optB88-vdW run on VCo3 (Pm-3m) finished: density of states within about 0.4 eV of the Fermi level = 1.011 states/eV per atom
r2SCAN run on NbTi₅C₂N₄ (P3m1), neutral missing carbon atom (site 2 of 2), 48-atom simulation cell (remark: doubtful: the cells may differ in a second way, such as a distortion that only some of them made, so their differences needn't come from the stated change) finished: density of states within about 0.4 eV of the Fermi level = 0.352 states/eV per atom
LDA+SOC run on strontium platinum arsenide (SrPt₂As₂) (P2₁/c) finished: density of states within about 0.4 eV of the Fermi level = 0.459 states/eV per atom
r2SCAN run on Hf-Pd-Al compound Hf₂PdAl₃ (P6₃/mmc), neutral palladium-on-aluminum antisite defect, 36-atom simulation cell finished: density of states within about 0.4 eV of the Fermi level = 0.744 states/eV per atom
HSE06 run on calcium palladium zinc silicide (Ca₂PdZn₄Si₃) (P-4m2), indium on the zinc site (site 1 of 3), 1 out of 12 finished: density of states within about 0.4 eV of the Fermi level = 0.252 states/eV per atom
PBEsol run on Sr-Pd-Au compound SrPd₃Au₂ (P6/mmm), barium on the strontium site, 1 out of 6 finished: density of states within about 0.4 eV of the Fermi level = 0.594 states/eV per atom
vdW-DF3-opt2 run on A15 CoV₃, tungsten on the cobalt site, 1 out of 8 finished: density of states within about 0.4 eV of the Fermi level = 1.014 states/eV per atom
PBEsol run on Ta-Nb-V compound Ta₈NbV₅ (Pm) finished: density of states within about 0.4 eV of the Fermi level = 1.449 states/eV per atom, energy of mixing from Ta4Nb3 and Ta4V3 in the R-3m structure = 5.693 meV/atom
vdW-DF2 run on HfInN2 (P4/nmm) finished: density of states within about 0.4 eV of the Fermi level = 0.199 states/eV per atom
rev-vdW-DF2 run on Sn₂SiGe₃ (I-4m2), neutral germanium-on-tin antisite defect, 30-atom simulation cell finished: density of states within about 0.4 eV of the Fermi level = 0.069 states/eV per atom
HSE06 run on Ba-Ca compound BaCa (R-3m), yttrium on the calcium site, 1 out of 16 finished: density of states within about 0.4 eV of the Fermi level = 1.220 states/eV per atom
PBEsol run on tungsten boride (WB₂) (R-3m), titanium on the tungsten site, 7.14% Ti substitution finished: density of states within about 0.4 eV of the Fermi level = 0.279 states/eV per atom
PBEsol run on LaAg2Sn (P63/mmc) finished: density of states within about 0.4 eV of the Fermi level = 0.613 states/eV per atom
r2SCAN+SOC run on barium gallium silicide (Ba₃Ga₄Si₂) (C2/m) finished: density of states within about 0.4 eV of the Fermi level = 0.420 states/eV per atom
EV93 run on Mg-Rh-Zn-Ga compound MgRh₄ZnGa₂ (P4/mmm), neutral missing gallium atom (site 2 of 2), 32-atom simulation cell finished: density of states within about 0.4 eV of the Fermi level = 0.479 states/eV per atom
SG4 run on scandium selenide (ScSe) (P6₃/mmc), neutral missing selenium atom (site 2 of 2), 32-atom simulation cell finished: density of states within about 0.4 eV of the Fermi level = 0.490 states/eV per atom
r2SCAN run on La8Pt4Pd12Al15Ni (I-4m2) finished: density of states within about 0.4 eV of the Fermi level = 0.677 states/eV per atom
PBEsol run on Sr3PtSn3 (P-1), neutral Sr vacancy (15-fold site), 28-atom cell finished: density of states within about 0.4 eV of the Fermi level = 0.491 states/eV per atom
r2SCAN+SOC run on rubidium sodium mercury fluoride (Rb₂NaHgF₆) (Fm-3m), oxygen on the fluorine site, 1 out of 24 (remark: doubtful: the cells may differ in a second way, such as a distortion that only some of them made, so their differences needn't come from the stated change) finished: density of states within about 0.4 eV of the Fermi level = 0.483 states/eV per atom
TM run on Y3Co2Al9 (Immm), neutral C interstitial, 28-atom cell finished: density of states within about 0.4 eV of the Fermi level = 0.358 states/eV per atom
r2SCAN run on Ag6Cu3Al2In (C2/m) finished: density of states within about 0.4 eV of the Fermi level = 0.291 states/eV per atom, energy of mixing from Ag2CuAl and Ag2CuIn in the P4/mmm structure = 7.268 meV/atom
r2SCAN+SOC run on Ti3Ir4In (P4/mmm) finished: density of states within about 0.4 eV of the Fermi level = 0.598 states/eV per atom
OFR2 run on beta-MoGe₂ (I4/mmm), niobium on the germanium site, 1 out of 18 finished: density of states within about 0.4 eV of the Fermi level = 0.303 states/eV per atom
r2SCAN+SOC run on Nb₂CSe₂ (P-3m1), neutral carbon self-interstitial, 35-atom simulation cell finished: density of states within about 0.4 eV of the Fermi level = 0.264 states/eV per atom
SG4 run on AgCu3In (P-1), neutral Cu vacancy (site 1 of 4), 30-atom cell finished: density of states within about 0.4 eV of the Fermi level = 0.310 states/eV per atom
SOGGA run on Co-Ni-Cu-Al compound CoNi₃Cu₂Al₆ (Amm2), lead on the aluminum site (next to 6 Al, 2 Cu and 6 Ni), 1 out of 12 finished: density of states within about 0.4 eV of the Fermi level = 0.376 states/eV per atom
PBEsol run on Ta-Nb compound Ta₇Nb (I4/mmm), zirconium on the tantalum site (site 1 of 3), 3.57% Zr substitution finished: density of states within about 0.4 eV of the Fermi level = 1.355 states/eV per atom
HSE06+D3(BJ) run on niobium selenide (NbSe₅) (Cmcm) (remark: doubtful) finished: density of states within about 0.4 eV of the Fermi level = 0.278 states/eV per atom
r2SCAN run on Y5Sn3 (P63/mcm), Lu substituting for Y (15-fold site), 1 in 20 finished: density of states within about 0.4 eV of the Fermi level = 0.575 states/eV per atom
revTPSS run on nickel tin antimonide (Ni₁₅Sn₄Sb) (P4/mmm) (remark: doubtful: the average over energy may be far from the value at the Fermi level itself, and can even change the other way) finished: density of states within about 0.4 eV of the Fermi level = 0.660 states/eV per atom
HSE06 run on Nb-Au compound Nb₃Au₂ (I4/mmm), vanadium on the niobium site (next to 2 Au and 12 Nb), 1 out of 15 finished: density of states within about 0.4 eV of the Fermi level = 0.505 states/eV per atom
optPBE-vdW run on manganese boride (MnB₂) (P6/mmm), gallium on the manganese site, 1 out of 8 (remark: not the ground state) finished: density of states within about 0.4 eV of the Fermi level = 0.416 states/eV per atom, spin polarisation near the Fermi level = -2.10 %, net spin moment of the cell = 12.4 μB, largest spin moment on one atom = 2.297 μB